First-principles data

Calculations on an O atom (bonded to 2 In and 2 Zn; 3.25 Å from the defect) at an O vacancy holding two H (charge +2; as one H on metal and a hydroxyl; the missing O was bonded to 2 In and 2 Zn; nearest metals Zn at 1.7 Å, Zn at 1.9 Å, In at 2.9 Å, In at 3.4 Å and Ga at 3.5 Å) in a-InGaZnO$_4$ cooled at a rate of 270 × 10¹² K/s with HSE06 on r2SCAN geometries (remark: such values missed their lab check; a learned potential made the glass; includes a lasting rearrangement of the glass) yield a ¹⁷O quadrupole coupling C_Q (eQV_zz/h) of -1.02 MHz.